Simulation summary

| compound | space group | method | remark | migration barrier Em for 3D F diffusion by the vacancy mechanism [eV] |
|---|---|---|---|---|
| Rb2AlF5 | Pnma | r2SCAN (on a learned potential's structures, which DFT didn't relax again where its forces were small, with any size correction from that potential's own relaxations) | - | 1.345 |
| NaCuZr2F11 | P-1 | r2SCAN+U (on a learned potential's structures, which DFT didn't relax again where its forces were small, with any size correction from that potential's own relaxations) | here with no correction for the supercell's size | 1.136 |